First-principles data

When gaseous SbI (name: antimony monoiodide) is calculated with PBE0-D3(BJ)//ωB97X-D3(BJ) (remark: not checked against measurements), the vertical ionization energy is 8.02 eV, the adiabatic ionization energy is 8.02 eV and the adiabatic electron affinity is 1.63 eV.
When the reaction CH3C(CH)N* → CH3CCH* + N* on Co/Si-terminated CoSi(100) is calculated with optB88-vdW//rev-vdW-DF2 (remark: the same calculation in rev-vdW-DF2 missed its lab check), the activation barrier from the adsorbed reactant is 1.51 eV.